DFT results

transition-state theory with Eckart tunneling on r2SCAN-D4//ωB97X-D3(BJ) predicts that RuF5 + SiCl4 → RuClF4 + SiCl3F (gas-phase ligand exchange) (remark: not checked against measurements; overstated, as the saddle lies below the reactants) has a log10 of the high-pressure-limit rate constant (cm³ molecule⁻¹ s⁻¹) at 100 °C of -10.2, a log10 of the high-pressure-limit rate constant (cm³ molecule⁻¹ s⁻¹) at 200 °C of -11.1, a log10 of the high-pressure-limit rate constant (cm³ molecule⁻¹ s⁻¹) at 300 °C of -11.8 and a log10 of the high-pressure-limit rate constant (cm³ molecule⁻¹ s⁻¹) at 400 °C of -12.2.

transition-state theory with Eckart tunneling on PBE0-D3(BJ)//ωB97X-D3(BJ) predicts that the gas-phase reaction TaHF4 + H2 → TaH2F3 + HF (remark: the same calculation in ωB97M-V missed its lab check on rates) has a log10 of the high-pressure-limit rate constant (cm³ molecule⁻¹ s⁻¹) at 100 °C of -33.3, a log10 of the high-pressure-limit rate constant (cm³ molecule⁻¹ s⁻¹) at 200 °C of -28.7, a log10 of the high-pressure-limit rate constant (cm³ molecule⁻¹ s⁻¹) at 300 °C of -25.8 and a log10 of the high-pressure-limit rate constant (cm³ molecule⁻¹ s⁻¹) at 400 °C of -23.7.

transition-state theory with Eckart tunneling on PW6B95-D3(BJ)//ωB97X-D3(BJ) predicts that the gas-phase oxygen transfer RuH2(PF3)3 + N2O → RuH2(O)(PF3)3 + N2 (remark: the same calculation in ωB97M-V missed its lab check on rates; needs a change of spin, so may be far slower; a far lower saddle may exist) has a log10 of the high-pressure-limit rate constant (cm³ molecule⁻¹ s⁻¹) for the singlet pathway at 100 °C of -32.0, a log10 of the high-pressure-limit rate constant (cm³ molecule⁻¹ s⁻¹) for the singlet pathway at 200 °C of -28.0, a log10 of the high-pressure-limit rate constant (cm³ molecule⁻¹ s⁻¹) for the singlet pathway at 300 °C of -25.3 and a log10 of the high-pressure-limit rate constant (cm³ molecule⁻¹ s⁻¹) for the singlet pathway at 400 °C of -23.4.

transition-state theory with Eckart tunneling on PBE0-D3(BJ)//ωB97X-D3(BJ) predicts that the gas-phase reaction MoH2Cp2 + SiH(OSiH3)3 → MoH(Si(OSiH3)3)Cp2 + H2 (second reactant: a molecular model of a hydride; surface modeled: silica) (remark: not checked against measurements) has a log10 of the high-pressure-limit rate constant (cm³ molecule⁻¹ s⁻¹) at 100 °C of -38.8, a log10 of the high-pressure-limit rate constant (cm³ molecule⁻¹ s⁻¹) at 200 °C of -33.7, a log10 of the high-pressure-limit rate constant (cm³ molecule⁻¹ s⁻¹) at 300 °C of -30.4 and a log10 of the high-pressure-limit rate constant (cm³ molecule⁻¹ s⁻¹) at 400 °C of -27.9.

transition-state theory with Eckart tunneling on ωB97M-V//ωB97X-D3(BJ) predicts that the abstraction reaction Ta(CH3O)5 + CH3 → Ta(CH3O)4(HCHO) + CH4 in the gas phase (remark: not checked against measurements) has a log10 of the high-pressure-limit rate constant (cm³ molecule⁻¹ s⁻¹) at 100 °C of -18.7, a log10 of the high-pressure-limit rate constant (cm³ molecule⁻¹ s⁻¹) at 200 °C of -17.8, a log10 of the high-pressure-limit rate constant (cm³ molecule⁻¹ s⁻¹) at 300 °C of -17.1 and a log10 of the high-pressure-limit rate constant (cm³ molecule⁻¹ s⁻¹) at 400 °C of -16.5.

transition-state theory with Eckart tunneling on PW6B95-D3(BJ)//ωB97X-D3(BJ) predicts that the gas-phase reaction Ti(OH)3Cl + H2O → Ti(OH)4 + HCl (remark: the same calculation in ωB97M-V missed its lab check on rates) has a log10 of the high-pressure-limit rate constant (cm³ molecule⁻¹ s⁻¹) at 100 °C of -17.6, a log10 of the high-pressure-limit rate constant (cm³ molecule⁻¹ s⁻¹) at 200 °C of -16.8, a log10 of the high-pressure-limit rate constant (cm³ molecule⁻¹ s⁻¹) at 300 °C of -16.2 and a log10 of the high-pressure-limit rate constant (cm³ molecule⁻¹ s⁻¹) at 400 °C of -15.8.

transition-state theory with Eckart tunneling on PW6B95-D3(BJ)//ωB97X-D3(BJ) gives the gas-phase ligand exchange TaCp(CO)4 + AlH3 → TaH(CO)4 + AlH2Cp (remark: not checked against measurements; in ωB97M-V at 300 °C it's limited by the products' separation, so only an upper bound) a log10 of the high-pressure-limit rate constant (cm³ molecule⁻¹ s⁻¹) at 100 °C of -39.4, a log10 of the high-pressure-limit rate constant (cm³ molecule⁻¹ s⁻¹) at 200 °C of -32.5, a log10 of the high-pressure-limit rate constant (cm³ molecule⁻¹ s⁻¹) at 300 °C of -28.0 and a log10 of the high-pressure-limit rate constant (cm³ molecule⁻¹ s⁻¹) at 400 °C of -24.8.

transition-state theory with Eckart tunneling on ωB97M-V//ωB97X-D3(BJ) gives the gas-phase reaction SiI2(CH3)(N(CH3)2) + HI → SiI3N(CH3)2 + CH4 (remark: this method missed its lab check on rates) a log10 of the high-pressure-limit rate constant (cm³ molecule⁻¹ s⁻¹) at 100 °C of -41.0, a log10 of the high-pressure-limit rate constant (cm³ molecule⁻¹ s⁻¹) at 200 °C of -35.4, a log10 of the high-pressure-limit rate constant (cm³ molecule⁻¹ s⁻¹) at 300 °C of -31.6 and a log10 of the high-pressure-limit rate constant (cm³ molecule⁻¹ s⁻¹) at 400 °C of -29.0.

transition-state theory with Eckart tunneling on r2SCAN-D4//ωB97X-D3(BJ) gives the gas-phase abstraction Ru(cymene)(tmm) + CH3 → Ru(cyclo[C(CH(CH3)2)CHCHC(CH2)CHCH])(tmm) + CH4 (cymene: p-cymene, tmm: trimethylenemethane) (remark: not checked against measurements) a log10 of the high-pressure-limit rate constant (cm³ molecule⁻¹ s⁻¹) at 100 °C of -17.5, a log10 of the high-pressure-limit rate constant (cm³ molecule⁻¹ s⁻¹) at 200 °C of -16.9, a log10 of the high-pressure-limit rate constant (cm³ molecule⁻¹ s⁻¹) at 300 °C of -16.3 and a log10 of the high-pressure-limit rate constant (cm³ molecule⁻¹ s⁻¹) at 400 °C of -15.9.

transition-state theory with Eckart tunneling on ωB97M-V//ωB97X-D3(BJ) predicts that the gas-phase reaction CoCp(CO)2 + SiF(OSiH3)3 → CoF(CO)2 + Si(OSiH3)3(cyclo[CHCHCHCHCH]) (second reactant: a molecular model of a fluoride; surface modeled: silica) (remark: not checked against measurements; another of the model's groups binds in the highest saddle, which may lie too low; needs a change of spin, so may be far slower; another path, which needs no crossing of spins, may set the rate) has a decadic logarithm of the infinite-pressure rate coefficient in cm³ s⁻¹ molecule⁻¹ for the triplet route at 100 °C of -36.9, a decadic logarithm of the infinite-pressure rate coefficient in cm³ s⁻¹ molecule⁻¹ for the triplet route at 200 °C of -31.9, a decadic logarithm of the infinite-pressure rate coefficient in cm³ s⁻¹ molecule⁻¹ for the triplet route at 300 °C of -29.1 and a decadic logarithm of the infinite-pressure rate coefficient in cm³ s⁻¹ molecule⁻¹ for the triplet route at 400 °C of -27.1.

transition-state theory with Eckart tunneling on r2SCAN-D4//ωB97X-D3(BJ) predicts that MoO2Cl2 + GeH4 → MoH(O)2Cl + GeH3Cl (gas-phase ligand exchange) (remark: not checked against measurements) has a log10 of the high-pressure-limit rate constant (cm³ molecule⁻¹ s⁻¹) at 100 °C of -30.6, a log10 of the high-pressure-limit rate constant (cm³ molecule⁻¹ s⁻¹) at 200 °C of -26.9, a log10 of the high-pressure-limit rate constant (cm³ molecule⁻¹ s⁻¹) at 300 °C of -24.5 and a log10 of the high-pressure-limit rate constant (cm³ molecule⁻¹ s⁻¹) at 400 °C of -22.8.

transition-state theory with Eckart tunneling on PBE0-D3(BJ)//ωB97X-D3(BJ) gives the gas-phase protolysis Pt(CH3)2CpI + HI → Pt(CH3)CpI2 + CH4 (remark: the same calculation in ωB97M-V missed its lab check on rates) a log10 of the high-pressure-limit rate constant (cm³ molecule⁻¹ s⁻¹) at 100 °C of -26.8, a log10 of the high-pressure-limit rate constant (cm³ molecule⁻¹ s⁻¹) at 200 °C of -24.1, a log10 of the high-pressure-limit rate constant (cm³ molecule⁻¹ s⁻¹) at 300 °C of -22.3 and a log10 of the high-pressure-limit rate constant (cm³ molecule⁻¹ s⁻¹) at 400 °C of -21.0.